First-principles data

| compound | space group | method | result |
|---|---|---|---|
| Li3MoO4 | Pmmn | r2SCAN+U | distance to the next valence band of its spin 0.02 eV |
| C19H11Cl2MnN3 | P-1 | r2SCAN+rVV10 | distance to the next valence band of its spin 0.01 eV; distance to the valence top of the other spin 1.09 eV |
| O4Rb4Ru | C2/m | r²SCAN | distance to the next valence band of its spin 0.00 eV |
| LaO6RuSr2 | P21/c | r²SCAN | distance to the next valence band of its spin 0.06 eV |